Simulation summary

[DFT (PBEsol)] Mo in Im-3m, No. 229, Mo-site Ag impurity at the edge dislocation (b = 1/2⟨111⟩), b = 1/2⟨111⟩, ξ ∥ ⟨112⟩, (110) glide plane, defect repeated periodically every 7.7 Å along the line: shortest interatomic distance to Ag in the bulk crystal = 2.77 Å, q_Löwdin(Ag), bulk = 0.56 e